First-principles data

ordered Mg0.5Zn0.5S (space group Pmc2_1) (uniaxial strain ε = -1.2% along [010]) was studied in PBEsol+D3(BJ), where its hole mass (harmonic mean over directions) equals 0.658 m_e.